Calculations on TlSnAs in #156 with r²SCAN yield a magnetic moment of 0.0 μB/atom.